Simulation summary

* the gas-phase oxidative addition Rh(acac)(cod) + N2H4 → Rh(acac)(NH2)2(cod), acac: acetylacetonate, cod: 1,5-cyclooctadiene: transition-state theory with Eckart tunneling on PBE0-D3(BJ)//ωB97X-D3(BJ) (remark: the same calculation in ωB97M-V missed its lab check on rates; spin-contaminated; may be far slower at low pressure) log10 rate constant (cm3 molecule-1 s-1, 100 °C, high-P limit) -43.1, log10 rate constant (cm3 molecule-1 s-1, 200 °C, high-P limit) -37.0, log10 rate constant (cm3 molecule-1 s-1, 300 °C, high-P limit) -33.1, log10 rate constant (cm3 molecule-1 s-1, 400 °C, high-P limit) -30.2
* vapor-phase ligand metathesis of Ni(CH3)Cl with Al(CH3)3 giving Ni(CH3)2 and Al(CH3)2Cl: transition-state theory with Eckart tunneling on PW6B95-D3(BJ)//ωB97X-D3(BJ) (remark: not checked against measurements; overstated, as the saddle lies below the reactants) log10 rate constant (cm3 molecule-1 s-1, 100 °C, high-P limit) -10.3, log10 rate constant (cm3 molecule-1 s-1, 200 °C, high-P limit) -11.1, log10 rate constant (cm3 molecule-1 s-1, 300 °C, high-P limit) -11.6, log10 rate constant (cm3 molecule-1 s-1, 400 °C, high-P limit) -11.9
* gas-phase protolysis Pt(MeCp)(CH3)2I + HI → Pt(MeCp)(CH3)I2 + CH4: transition-state theory with Eckart tunneling on ωB97M-V//ωB97X-D3(BJ) (remark: this method missed its lab check on rates) log10 rate constant (cm3 molecule-1 s-1, 100 °C, high-P limit) -29.0, log10 rate constant (cm3 molecule-1 s-1, 200 °C, high-P limit) -25.9, log10 rate constant (cm3 molecule-1 s-1, 300 °C, high-P limit) -23.9, log10 rate constant (cm3 molecule-1 s-1, 400 °C, high-P limit) -22.4
* protonolysis reaction SiH2I2(g) + (CH3)2NNH2(g) → SiHI2NHN(CH3)2(g) + H2(g): transition-state theory with Eckart tunneling on r²SCAN-D4//ωB97X-D3(BJ) (remark: the same calculation in ωB97M-V missed its lab check on rates) log10 rate constant (cm3 molecule-1 s-1, 100 °C, high-P limit) -32.0, log10 rate constant (cm3 molecule-1 s-1, 200 °C, high-P limit) -28.8, log10 rate constant (cm3 molecule-1 s-1, 300 °C, high-P limit) -26.5, log10 rate constant (cm3 molecule-1 s-1, 400 °C, high-P limit) -24.9
* vapor-phase ligand metathesis of SiH2Br2 with AlH3 giving SiH3Br and AlH2Br: transition-state theory with Eckart tunneling on ωB97M-V//ωB97X-D3(BJ) (remark: not checked against measurements; overstated, as the saddle lies below the reactants) log10 rate constant (cm3 molecule-1 s-1, 100 °C, high-P limit) -14.1, log10 rate constant (cm3 molecule-1 s-1, 200 °C, high-P limit) -13.9, log10 rate constant (cm3 molecule-1 s-1, 300 °C, high-P limit) -13.8, log10 rate constant (cm3 molecule-1 s-1, 400 °C, high-P limit) -13.7
* the gas-phase abstraction WH2Cp2 + Br → WHCp2 + HBr: transition-state theory with Eckart tunneling on r²SCAN-D4//ωB97X-D3(BJ) (remark: not checked against measurements; in ωB97M-V at 300 °C it's limited by collisions, so only an upper bound; overstated, as the saddle lies below the reactants; strong spin-orbit coupling is left out) log10 rate constant (cm3 molecule-1 s-1, 100 °C, high-P limit) -9.6, log10 rate constant (cm3 molecule-1 s-1, 200 °C, high-P limit) -9.5, log10 rate constant (cm3 molecule-1 s-1, 300 °C, high-P limit) -9.5, log10 rate constant (cm3 molecule-1 s-1, 400 °C, high-P limit) -9.4
* gas-phase oxidative addition Rh(EtCp)(CO) + HF → RhH(EtCp)F(CO): transition-state theory with Eckart tunneling on r²SCAN-D4//ωB97X-D3(BJ) (remark: the same calculation in ωB97M-V missed its lab check on rates; may be far slower at low pressure) log10 rate constant (cm3 molecule-1 s-1, 100 °C, high-P limit) -11.1, log10 rate constant (cm3 molecule-1 s-1, 200 °C, high-P limit) -11.6, log10 rate constant (cm3 molecule-1 s-1, 300 °C, high-P limit) -11.9, log10 rate constant (cm3 molecule-1 s-1, 400 °C, high-P limit) -12.1
* protonolysis reaction RuOF4(g) + HCOOH(g) → RuO(HCOO)F3(g) + HF(g): transition-state theory with Eckart tunneling on PW6B95-D3(BJ)//ωB97X-D3(BJ) (ωB97X-V for some structures) (remark: the same calculation in ωB97M-V missed its lab check on rates; overstated, as the saddle lies below the reactants) log10 rate constant (cm3 molecule-1 s-1, 100 °C, high-P limit) -12.0, log10 rate constant (cm3 molecule-1 s-1, 200 °C, high-P limit) -12.4, log10 rate constant (cm3 molecule-1 s-1, 300 °C, high-P limit) -12.7, log10 rate constant (cm3 molecule-1 s-1, 400 °C, high-P limit) -12.9